Calculated properties

Ba₂Mn₂AuP₃ [No. 156] by r2SCAN+rVV10 => cell volume per atom 23.8 A^3/atom
Cs₂RbNa₂H₅ [No. 139] by r2SCAN+rVV10 => volumetric mass density 2.91 g cm⁻³, energy above the lowest-energy combination of other phases 6 meV atom⁻¹, cohesive energy per atom 1.92 eV/atom
LaBeO(BO₃) [No. 14] by HSE06, on the structure from r2SCAN => high-frequency dielectric constant (HSE06) 3.00
cubic Laves phase NbBe₂, compare: mixture by BEEF-vdW => DFT formation energy E_form (BEEF-vdW) -0.188 eV/atom, Bayesian error estimate for the energy of formation (BEEF-vdW) 0.035 eV/atom, ensemble spread of the energy of decomposition into competing phases 28 meV atom⁻¹, fraction of the ensemble in which it is lower in energy than the mixture of competing phases 24 % [experiment: formation enthalpy -14.6 kcal/mol (298 K)]
Zr₃TlN [No. 221] by r2SCAN+rVV10 => magnetic moment per atom 0.00 μB/atom
MgIrIn₂ [No. 225] by r²SCAN => magnetic moment per atom 0.00 μB/atom
Ge₂P₂S₆ [No. 14] by r2SCAN+D4 => computed minimum direct band gap 2.52 eV
Li₂LaSb [No. 225] by r²SCAN => volumetric mass density 5.41 g cm⁻³, energy above the lowest-energy combination of other phases 216 meV atom⁻¹, cohesive energy per atom 3.01 eV/atom, DOS at EF 0.47 per eV per atom
YBr₃ [No. 176] by r2SCAN+rVV10 => cell volume per atom 30.2 A^3/atom
Ca₂MgAg₃ [No. 166] by GGA-PBEsol => cell volume per atom 22.1 A^3/atom
K₅Sb₂I [No. 140] by r²SCAN => electron effective mass in the lightest direction 0.29 m₀, largest principal value of the conduction-band effective mass tensor 1.11 m₀, electron effective mass for density of states calculations 0.70 m₀, energy of the next band above the CBM at the same k-point, relative to the CBM 1.24 eV, closest approach in energy of the next band to the lowest conduction band in the vicinity of the CBM 1.05 eV, effective hole mass mh* along the direction of smallest mass 2.13 m₀
NaBiTeO₆ [No. 149] by HSE => computed minimum direct band gap 3.14 eV
wurtzite MgS by r2SCAN, for one domain at 0 K => magnitude of the longitudinal piezoelectric coefficient d33 along c 12.4 pC/N
LaCu₄PO [No. 164] by r2SCAN+rVV10 => E_f -1.11 eV/atom
Na₂TeO₄ [No. 13] by r²SCAN => static dielectric constant 7.4
NaCu3S8 [R-3] by r²SCAN => energy width ΔE of the transparent range above the lowest plasmon resonance 0.00 eV, width of the hyperbolic energy window 0.00 eV, chroma 28, L* colour parameter 38, a* (redness/greenness) 21, b* color value (+ yellow, − blue) -18
TlPbTe₂F₂ [No. 11] by r2SCAN+rVV10, from the optical spectrum => intraband plasma energy ħω_p 5.69 eV
Ca2InN [Cmcm] by r2SCAN, from the optical spectrum => intraband plasma energy ħω_p 2.81 eV
ZnAs₂ [No. 33] by r²SCAN => magnetic moment per atom 0.00 μB/atom
Cs₂CrSnBr₆ [No. 123] by r2SCAN+rVV10 => volumetric mass density 4.50 g cm⁻³, energy above the lowest-energy combination of other phases 41 meV atom⁻¹, cohesive energy per atom 3.16 eV/atom, DOS at EF 0.17 per eV per atom
Mg5HgGa3Al [R3m] by GGA-PBE => cell volume per atom 19.9 A^3/atom
Zn₄TeS₃ [No. 121] by r²SCAN => E_f -0.84 eV/atom
Ca₂Tl₅N [No. 164] by r2SCAN+rVV10 => computed Eg 0.00 eV
Sc₂Ru₃Si [No. 194] by r²SCAN => computed Eg 0.00 eV